Calculated properties

Task: estimate the DFT-r2SCAN result for HfLi₂AgAuHg in #6 ((1,1) superlattice).
Answer: mean interatomic distance between gold and its 12 nearest neighbouring atoms 2.963 Å and mean interatomic distance between silver and its 12 nearest neighbouring atoms 2.969 Å

Task: estimate the DFT (LDA) result for Cr₄AsP in #129 ((2,2) superlattice) (remark: not the ground state).
Answer: cell volume per atom 13.3 Å^3/atom

Q: What does DFT-PBEsol give for MnCr in #221 ((1,1) superlattice)?
A: The net magnetization is 0.15 μB per atom.

Task: estimate the DFT-PBEsol result for LiLa2AuO2TeS in Pmm2 (1 + 1 superlattice).
Answer: enthalpy of formation -2.19 eV/atom

Q: What does PET-OMat-S (machine-learned potential) give for MoPd3 in I4/mmm?
A: The cell volume per atom is 15.1 Å^3/atom.

Task: estimate the MS-PBEl result for WAs in #62.
Answer: calculated bandgap 0.00 eV

Task: estimate the DFT-HSE06 result for rock-salt ZnS in Fm-3m.
Answer: calculated bandgap 0.72 eV
In the lab, ZnS (sphalerite, F-43m) shows a band gap of 3.6 eV.

Q: What does v2-sregTM give for Nb₂V₂CrMoAl₂ in #6 ((1,1) superlattice)?
A: The net magnetization is 0.22 μB per atom.

Task: estimate the DFT-r2SCAN result for Cs₃RbSn₄Bi₂Sb₂ in #6 ((2,2) superlattice) (remark: doubtful: the gap is so narrow that the bands may be inverted).
Answer: directionally averaged hole effective mass (harmonic mean) 0.227 m0

Q: What does mBJ give for Bi2VSbO8 in P2/c (2 + 2 superlattice)?
A: The calculated bandgap is 3.25 eV.

Q: What does DFT-r2SCAN give for TaRuCoAl in F-43m?
A: The average DOS within approximately ±0.4 eV of the Fermi level is 0.341 states/eV per atom, the spin polarisation near the Fermi level is 96.43 % and the largest local spin magnetic moment μ_spin is 1.156 μB.

Task: estimate the MACE-MPA-0+D3(BJ) (machine-learned potential) result for fergusonite yttrium orthoniobate in #15.
Answer: enthalpy of formation -3.31 eV/atom

Q: What does DFT-r2SCAN give for Ti₂As in #139?
A: The enthalpy of formation is -0.94 eV/atom.

Task: estimate the DFT-PBEsol result for Zn₂SiGeP₄ in #6 ((1,1) superlattice).
Answer: enthalpy of formation -0.16 eV/atom

Q: What does HSE06+D3(BJ) give for an atomically thin sheet of Co₂AsTe₂ (2L, θ = 180°, Te atop Te)?
A: The average DOS within approximately ±0.2 eV of the Fermi level is 0.160 states/eV per atom.

Q: What does DFT-PBEsol give for RbKNb2O6 in Amm2 (1 + 1 superlattice)?
A: The cell volume per atom is 13.1 Å^3/atom.

Q: What does PET-OMat-S (machine-learned potential) give for Cs₂CaMgSb₂ in #115?
A: The Hill shear modulus is 11.03 GPa, the Hill-averaged Young's modulus is 27.29 GPa, the C11 is 39.49 GPa, the C12 is 8.15 GPa, the C13 is 9.96 GPa and the C33 is 23.81 GPa.

Q: What does vdW-DF2 give for Fr₂PtH₂ in #139?
A: The effective mass of electrons is 0.34 m0.

Task: estimate the BEEF-vdW result for chalcopyrite copper thiogallate.
Answer: median energy of optical excitations 4.878 eV

Task: estimate the DFT-PBEsol result for Co₆NiPt in #123 ((1,1) superlattice).
Answer: calculated density 11.33 g/cm^3, mean nearest-neighbor separation 2.452 Å, length of lattice vector a 2.542 Å, c-axis lattice parameter 13.77 Å, mean interatomic distance between nickel and its 12 nearest neighbouring atoms 2.488 Å and mean interatomic distance between platinum and its 12 nearest neighbouring atoms 2.600 Å

Task: estimate the DFT-HSE06 result for BaSr₃In₄As₄ in #107.
Answer: average DOS within approximately ±0.4 eV of the Fermi level 0.215 states/eV per atom

Q: What does DFT-PBEsol give for MoWB in #127 ((1,1) superlattice)?
A: The enthalpy of formation is -0.34 eV/atom.

Q: What does WC give for IrNi₄ in #87?
A: The average DOS within approximately ±0.4 eV of the Fermi level is 1.687 states/eV per atom and the largest local spin magnetic moment μ_spin is 0.000 μB.

Task: estimate the MACE-MPA-0 (machine-learned potential) result for WPtCu in P4/nmm.
Answer: Hill shear modulus 74.64 GPa, Hill-averaged Young's modulus 198.9 GPa, C11 369.4 GPa, C12 151.1 GPa, C13 142.2 GPa and C33 228.5 GPa

Q: What does DFT-PBEsol give for CoNiCu₂ in #44?
A: The cell volume per atom is 10.9 Å^3/atom.

Q: What does DFT-r2SCAN give for SrPtSnSiGe in #99 ((1,1) superlattice)?
A: The average DOS within approximately ±0.4 eV of the Fermi level is 0.283 states/eV per atom.

Task: estimate the PET-OMAD-S (machine-learned potential) result for YSiGe in #191 ((1,1) superlattice).
Answer: C11 104.2 GPa, C12 114.1 GPa, C13 36.26 GPa, C33 132.1 GPa and C44 32.14 GPa

Task: estimate the r2SCAN+D3(BJ) result for NbSeS in #156 ((3,3) superlattice).
Answer: B0 50 GPa

Task: estimate the MACE-MPA-0 (machine-learned potential) result for Ba2TaNbO6 in Pmma (2 + 2 superlattice).
Answer: enthalpy of formation -2.96 eV/atom

Task: estimate the DFT-r2SCAN result for Cr4CoNiB4 in Pmmn (2 + 2 superlattice).
Answer: average DOS within approximately ±0.4 eV of the Fermi level 0.650 states/eV per atom

Task: estimate the SevenNet-l3i5 (machine-learned potential) result for Zr₈NiPtAlGa in #89 ((1,1) superlattice).
Answer: highest zone-center phonon frequency of the computed cell 272.9 cm^-1

Task: estimate the PBEsol+SOC result for NaLiTiCrSe₄ in #3 ((2,2) superlattice) (remark: doubtful).
Answer: average DOS within approximately ±0.4 eV of the Fermi level 0.440 states/eV per atom